Computed values

NiPd(11$\bar{2}$0) slab (space group P3m1), slab thickness = 4.0 Å
functional: DFT-r2SCAN
net spin moment: 0.6 Bohr magnetons per atom

AlFe$_{2}$Zn (space group P4/mmm)
functional: r²SCAN-L
net spin moment: 1.1 Bohr magnetons per atom

Cu$_{4}$Ge$_{2}$Mn$_{3}$(10$\bar{1}$0) slab (space group P$\bar{6}$2m), slab thickness = 17.9 Å
functional: HISS
net spin moment: 1.4 Bohr magnetons per atom

BaFe$_{2}$H$_{6}$, (10$\bar{1}$1) slab, thickness: approx. 9 Å, indexing: ordered cell, substitution: Cl for outermost H
functional: DFT-r2SCAN
remark: doubtful: the cells may differ in a second way, such as a distortion that only some of them made, so their differences needn't come from the stated change
net spin moment: 0.6 Bohr magnetons per atom

Al$_{4}$Fe$_{5}$Si(110) slab (space group P4/mmm), slab thickness = 4.0 Å
functional: PBEsol+SOC
net spin moment: 0.9 Bohr magnetons per atom

O$_{6}$Ti$_{2}$W(10$\bar{1}$0) slab (space group P$\bar{3}$1m), slab thickness = 17.2 Å
functional: DFT-HSE06
net spin moment: 0.2 Bohr magnetons per atom

Ni$_{4}$Pt$_{5}$(100) slab (space group C2/m), slab thickness = 8.0 Å
functional: DFT-r2SCAN
net spin moment: 0.6 Bohr magnetons per atom

Al$_{6}$Co$_{3}$Ni$_{2}$Rh (space group C2/m)
functional: HSEsol
net spin moment: 0.3 Bohr magnetons per atom